formula, symmetry, system, theory, remark, result
HfAuAl, F-43m, -, PBEsol, doubtful, static dielectric constant κ 24.4
Zn3SbI3, Pm, -, PBEsol, -, E_form -0.47 eV atom⁻¹
GaIr2Sc, Fm-3m, "(110) biaxial strain, ε = -2%", SevenNet-l3i5 (machine-learned potential), without LO-TO splitting, top zone-centre optical mode 248 cm^-1
TaIr3Al2, P4/mmm, -, HISS, -, calculated band gap 0.00 eV
PbHf3O8, I-42m, -, HSE06, -, calculated band gap 3.55 eV
CaMnCr4Se8, F-43m, +1% uniaxial strain along [111], PET-OMat-S (machine-learned potential), -, total energy per atom referenced to zero strain 0.434 meV/atom; uniaxial normal stress (compression negative) 0.567 GPa
ordered In0.75Al0.25As, P3m1, -, PBEsol, -, mean atomic volume 26.8 A^3/atom
ZnPtBa, P63/mmc, -, r2SCAN, without LO-TO splitting, top zone-centre optical mode 173 cm^-1
WNi4, I4/m, +2.4% uniaxial strain along [110], PET-OMAD-S (machine-learned potential), -, lowest q = 0 optical phonon frequency ν_opt (minus sign if imaginary) 171.3 cm^-1
AlLi2BaS4, I222, -, r²SCAN+SOC, -, E_form -1.52 eV atom⁻¹
GaZr2N, P63/mmc, using the Ti2GaN cell parameters, r²SCAN+D3(BJ)-ATM, -, calculated band gap 0.00 eV
Ba2TiSnO6, Fm-3m, -, LDA, doubtful: the cell and its end members may not have kept one structure, "E_mix (ref. BaSnO3 and BaTiO3, both Pm-3m) -9.697 meV/atom"
La2AsSb, R-3m, -, r2SCAN, -, "near-Fermi-level density of states (DOS, window half-width ≈ 0.4 eV) 0.121 states/eV per atom"
K2O, Pnma, -, PBEsol, -, calculated minimum direct band gap 2.292 eV
Pb3S2Se, I4/mmm, pressurized to 4 GPa, HSE06, -, relative volume variation -6.187 %
FrRb2TaO4, I-42m, +2% biaxial strain in the (001) plane, PET-MAD-S 1.6 (machine-learned potential), -, total energy per atom referenced to zero strain 2.526 meV/atom; avg. in-plane stress (+ = tension) 0.938 GPa